Computed values

Crystal & System & Functional & Remark & Result \\
\hline
reaction Rh(EtCp)(cod)* → Rh(cyclo[CH2CH2CHCHCH2CHCHCH])(EtCp)* + H* on Rh(211) & cod: 1,5-cyclooctadiene & rev-vdW-DF2 & this method missed its lab check; an adsorbate's ring lies on the surface, and has nearly left its metal & activation barrier from the adsorbed reactant 0.49 eV \\
reaction Ni(Me-amd)2* → Ni(Me-amd)* + Me-amd* on Ni/Si-terminated NiSi(111) precovered with 2.6 H per nm² & 1.54 nm² cell, Me-amd: N,N'-dimethylacetamidinate & optB88-vdW//rev-vdW-DF2 & the same calculation in rev-vdW-DF2 missed its lab check on clean surfaces' barriers; the saddle has no imaginary mode on a rigid slab & activation barrier from the adsorbed reactant 0.32 eV; energy of the transition state relative to the gas-phase reactant -4.28 eV; energy of the transition state less that on the clean surface, both relative to the gas 0.47 eV \\